aminated monoclinic HfO2(001), with 3.8 bridging NH2 and 3.8 bridging OH per nm², surface Hf atom (bonded to 5 O and N, and to O of the adsorbate; 1.1 Å below the adsorbate-free surface's top heavy atom) beside intact adsorbed hexafluoroacetylacetone (enol), coverage 0.95 per nm² by r2SCAN+rVV10 (remark: the surface is metastable, as it has a lower form; at best metastable, as a reacted form is lower; a bond of the surface opens) -> min. Hf-O bond distance 2.00 Å, longest Hf–O bond 2.30 Å, bond length d(Hf-N) 2.44 Å, Hf–O bond length to the adsorbate 2.16 Å